Simulation summary

ZnNbVO6 (space group Cm), -2% uniaxial strain along [100] by DFT-PBEsol (remark: doubtful) → electron effective mass m* 2.41 mₑ
TaNi4Al5 (space group P4/mmm) by DFT-r2SCAN → cell parameter a 2.865 Å, c-axis lattice parameter 15.41 Å, crystal density 7.228 g/cc, average nearest-neighbor distance 2.510 Å, d_min(Ni–first shell) 2.465 Å, longest Ni bond length in the first coordination shell 2.480 Å
hexagonal LiO (space group P6_3/mmc) by DFT-PBEsol → elastic stiffness coefficient c33 181.2 GPa, elastic stiffness coefficient c44 37.93 GPa, Poisson's ratio ν_H in the Hill approximation 0.220, polycrystalline P-wave velocity 7.878 km s⁻¹, transverse sound velocity v_t of the polycrystalline aggregate 4.718 km s⁻¹, Debye temperature (elastic) 777.2 K
Ba2CoZnO2S2 (space group P3m1) by v2-sregTM → magnetic moment per atom 0.37 μB/atom